Within the study of doping limits (r2SCAN, against HSE06's band edges), Ca12Al14O33 [I-4] is found to have a Fermi-level limit for hole doping, measured upward from the top of the valence band of 1.19 eV. Within DFT-PBEsol, Ti8Ga2Sb3N4 [R3] is found to have a cell volume per atom of 15.5 Å³ per atom. Interstitial H in monoclinic LiMo₃B₈ [C2/m] was studied in DFT-r2SCAN, where its interstitial hydrogen binding energy equals -1.35 eV, its V(host + one H atom) − V(host) equals 4.3 Å³ and its net spin moment change of the simulation cell after inserting one hydrogen atom equals 0.00 Bohr magnetons. triclinic NaH₂S₃ [P1] was studied in r2SCAN+rVV10, where its STH binding energy equals 0.51 eV and its ε_STH − ε_VBM equals 1.35 eV.